When Mg2GaBiO6 (magnesium gallium bismuth oxide) (No. 146) is calculated with DFT (PBEsol) (remark: without LO-TO splitting), the highest zone-center phonon frequency is 614 cm-1.

When MgCd2HgTe4 (magnesium cadmium mercury telluride) (No. 111) (at 2 GPa) is calculated with HISS (remark: without LO-TO splitting), the highest zone-center phonon frequency is 269 cm-1.

We ran DFT (PBEsol) on MgZnHgO3 (P2/m) (+1% uniaxial strain along [001]) (remark: without LO-TO splitting) and found that its highest zone-center phonon frequency is 671 cm-1.

When CoGe2 (Pnnm) (on the lattice of IrGe2) is calculated with HSE12s (remark: without LO-TO splitting), the highest zone-center phonon frequency is 323 cm-1.

When intermetallic TaWNiCu (No. 47) is calculated with HSE12 (remark: without LO-TO splitting), the highest zone-center phonon frequency is 236 cm-1.

When RbYSeTe (No. 160) is calculated with r2SCAN meta-GGA (remark: without LO-TO splitting), the highest zone-center phonon frequency is 194 cm-1.

When intermetallic Pt3Pd (No. 139) (+3% biaxial strain in the (001) plane, other dimensions held) is calculated with DFT (PBEsol) (remark: without LO-TO splitting), the highest zone-center phonon frequency is 180 cm-1.

We ran DFT (PBEsol) on Pb2Zn2S3Te (No. 160) (on the lattice of Cd2Zn2S3Te) (remark: without LO-TO splitting) and found that its highest zone-center phonon frequency is 369 cm-1.

When Ba2AgCuS4 (barium silver copper sulfide) (No. 123) is calculated with r2SCAN meta-GGA (remark: without LO-TO splitting), the highest zone-center phonon frequency is 287 cm-1.

When CaCu2Te2 (calcium copper telluride) (No. 164) is calculated with r2SCAN meta-GGA (remark: without LO-TO splitting), the highest zone-center phonon frequency is 193 cm-1.

When unstrained ZrC (Fm-3m) is measured, the zone-centre TO phonon is 13 THz (zone-centre optical mode, TO and LO not distinguished). We ran DFT (PBEsol) on cubic ZrC (+2% uniaxial strain along [111]) (remark: without LO-TO splitting) and found that its highest zone-center phonon frequency is 443 cm-1.

We ran HSE06 hybrid DFT on Pb3ZnSTe3 (R3m) (remark: without LO-TO splitting) and found that its highest zone-center phonon frequency is 302 cm-1.

When Al2B (aluminum boride) (No. 164) is calculated with HSE06+D3(BJ) (remark: without LO-TO splitting), the highest zone-center phonon frequency is 644 cm-1.

When BaSrMgAs2 (Cmc21) is calculated with MACE-MPA-0 (machine-learned potential) (remark: without LO-TO splitting), the highest zone-center phonon frequency is 240 cm-1.

We ran DFT (PBEsol) on SrIrCoB2 (strontium iridium cobalt boride) (No. 119) (remark: without LO-TO splitting) and found that its highest zone-center phonon frequency is 679 cm-1.

When AgCuGa2Se4 (I-4) (at 4 GPa) is calculated with PET-OMAD-S+D3(BJ) (machine-learned potential) (remark: without LO-TO splitting), the highest zone-center phonon frequency is 280 cm-1.

When In4GaAs3Sb2 (No. 160) (at 6 GPa) is calculated with DFT (PBEsol) (remark: without LO-TO splitting), the highest zone-center phonon frequency is 242 cm-1.

When YTiC (yttrium titanium carbide) (No. 129) is calculated with r2SCAN meta-GGA (remark: without LO-TO splitting), the highest zone-center phonon frequency is 694 cm-1.

When Ge4SSeTe2 (No. 6) is calculated with rVV10 (remark: without LO-TO splitting), the highest zone-center phonon frequency is 275 cm-1.

When Ga7N2P2As3 (No. 160) is calculated with DFT (PBEsol) (remark: without LO-TO splitting), the highest zone-center phonon frequency is 578 cm-1.

When GaGeO3 (No. 162) (-2.4% uniaxial strain along [11-20]) is calculated with r2SCAN meta-GGA (remark: without LO-TO splitting), the highest zone-center phonon frequency is 810 cm-1.

We ran DFT (PBEsol) on NiWF6 (nickel tungsten fluoride) (No. 148) (remark: without LO-TO splitting) and found that its highest zone-center phonon frequency is 571 cm-1.

We ran HSE06 hybrid DFT on CSi4 (No. 119) (remark: without LO-TO splitting) and found that its highest zone-center phonon frequency is 680 cm-1.

We ran PET-OMAD-S (machine-learned potential) on Cu2CdSnSe2Te2 (No. 42) (remark: without LO-TO splitting) and found that its highest zone-center phonon frequency is 203 cm-1.

We ran r2SCAN meta-GGA on Ba2MgCdAu4Zn4 (No. 12) (on the lattice of Ba2MgInAu4Zn4) (remark: without LO-TO splitting) and found that its highest zone-center phonon frequency is 218 cm-1.

When Ga2AlAs3 (gallium aluminum arsenide) (No. 20) is calculated with DFT-LDA (remark: without LO-TO splitting), the highest zone-center phonon frequency is 368 cm-1.

We ran MACE-MPA-0 (machine-learned potential) on intermetallic WPtCu (No. 107) (remark: without LO-TO splitting) and found that its highest zone-center phonon frequency is 215 cm-1.

We ran PBE0 on Ba4CaTe5 (barium calcium telluride) (No. 139) (+2.4% biaxial strain in the (110) plane) (remark: without LO-TO splitting) and found that its highest zone-center phonon frequency is 151 cm-1.

When intermetallic Li2PtSn (No. 216) is calculated with DFT (PBEsol) (remark: without LO-TO splitting), the highest zone-center phonon frequency is 387 cm-1.

We ran PET-OMat-S (machine-learned potential) on In3GaSb4 (indium gallium antimonide) (No. 166) (remark: without LO-TO splitting) and found that its highest zone-center phonon frequency is 113 cm-1.

We ran PBEsol+D3 on C3BrN (No. 11) (at 3 GPa) (remark: without LO-TO splitting) and found that its highest zone-center phonon frequency is 2276 cm-1.

We ran PET-MAD-S 1.6+D3(BJ) (machine-learned potential) on Sn3S4Se2 (C2/m) (-3% uniaxial strain along [010]) (remark: without LO-TO splitting) and found that its highest zone-center phonon frequency is 340 cm-1.